Computed values

Tl$_2$PbZrS$_4$ (C2/c), $\mathrm{Li_{i}}$[0] defect, 32-atom supercell, referenced to the pure elements by optB88-vdW (remark: doubtful: it includes the strain energy of another functional's geometry) -> ΔE$_f$ 0.1 eV